When NbVMo₂S₈ in P-6m2 is calculated with LDA, the magnetic moment per atom is 0.02 μB per atom.
When ordered PtS₀.₅Se₁.₅ in P2/m is calculated with rVV10, the density of states within about 0.4 eV of the Fermi energy is 0.183 states/eV per atom.
We ran PET-OMAD-S (machine-learned potential) on ordered Hf₀.₅Ti₀.₅MoSi₄ in Pm and found that its enthalpy of formation is -0.46 eV atom⁻¹.
When t-selenium is calculated with SCAN, the wavenumber of the lowest-lying optical phonon at the Brillouin zone centre (negative if imaginary) is 98.68 cm-1.